{"formula": "ilmenite-type AsLiO3", "sg": "R-3, No. 148", "xc": "G0W0@r²SCAN (with r²SCAN's spin-orbit coupling added)", "theoretical least direct gap by G0W0 with spin-orbit coupling [eV]": 7.37, "theoretical excess of the least direct gap over the band gap by G0W0 with spin-orbit coupling [eV]": 0.28}
{"formula": "hexagonal BN", "sg": "P6_3mc, No. 186", "xc": "G0W0@r²SCAN", "theoretical least direct gap by G0W0 with spin-orbit coupling [eV]": 4.76, "theoretical excess of the least direct gap over the band gap by G0W0 with spin-orbit coupling [eV]": 0.00}
{"formula": "trigonal Nb2O6Pb", "sg": "P-31m, No. 162", "xc": "G0W0@r²SCAN (with r²SCAN's spin-orbit coupling added)", "theoretical least direct gap by G0W0 with spin-orbit coupling [eV]": 3.71, "theoretical excess of the least direct gap over the band gap by G0W0 with spin-orbit coupling [eV]": 0.26}
{"formula": "monoclinic B2Se4Zn", "sg": "Pc, No. 7", "xc": "G0W0@r²SCAN (with r²SCAN's spin-orbit coupling added)", "theoretical least direct gap by G0W0 with spin-orbit coupling [eV]": 3.37, "theoretical excess of the least direct gap over the band gap by G0W0 with spin-orbit coupling [eV]": 0.00}
{"formula": "orthorhombic AlMg2NaS4", "sg": "Pmn2_1, No. 31", "xc": "G0W0@r²SCAN", "theoretical least direct gap by G0W0 with spin-orbit coupling [eV]": 5.72, "theoretical excess of the least direct gap over the band gap by G0W0 with spin-orbit coupling [eV]": 0.06}
{"formula": "orthorhombic Be2S3Zn", "sg": "Imm2, No. 44", "xc": "G0W0@r²SCAN (with r²SCAN's spin-orbit coupling added)", "theoretical least direct gap by G0W0 with spin-orbit coupling [eV]": 4.74, "theoretical excess of the least direct gap over the band gap by G0W0 with spin-orbit coupling [eV]": 0.13}
{"formula": "Tl2PtSiS4", "sg": "I4/mcm", "xc": "G0W0@r²SCAN (with r²SCAN's spin-orbit coupling added)", "theoretical least direct gap by G0W0 with spin-orbit coupling [eV]": 1.59, "theoretical excess of the least direct gap over the band gap by G0W0 with spin-orbit coupling [eV]": 0.67}
{"formula": "trigonal Br6InNb", "sg": "P312, No. 149", "xc": "G0W0@r²SCAN (with r²SCAN's spin-orbit coupling added)", "theoretical least direct gap by G0W0 with spin-orbit coupling [eV]": 0.74, "theoretical excess of the least direct gap over the band gap by G0W0 with spin-orbit coupling [eV]": 0.02}
{"formula": "HfSi2O6", "sg": "C2/c", "xc": "G0W0@r²SCAN (with r²SCAN's spin-orbit coupling added)", "theoretical least direct gap by G0W0 with spin-orbit coupling [eV]": 9.00, "theoretical excess of the least direct gap over the band gap by G0W0 with spin-orbit coupling [eV]": 0.04}
{"formula": "orthorhombic AsIn", "sg": "Pbam, No. 55", "xc": "G0W0@r²SCAN (with r²SCAN's spin-orbit coupling added)", "theoretical least direct gap by G0W0 with spin-orbit coupling [eV]": 0.29, "theoretical excess of the least direct gap over the band gap by G0W0 with spin-orbit coupling [eV]": 0.00}
{"formula": "rhombohedral InMgSbTe", "sg": "R3m, No. 160", "xc": "G0W0@r²SCAN (with r²SCAN's spin-orbit coupling added)", "theoretical least direct gap by G0W0 with spin-orbit coupling [eV]": 1.12, "theoretical excess of the least direct gap over the band gap by G0W0 with spin-orbit coupling [eV]": 0.00}
{"formula": "AgHg2AlTe4", "sg": "I-42m", "xc": "G0W0@r²SCAN (with r²SCAN's spin-orbit coupling added)", "theoretical least direct gap by G0W0 with spin-orbit coupling [eV]": 0.78, "theoretical excess of the least direct gap over the band gap by G0W0 with spin-orbit coupling [eV]": 0.00}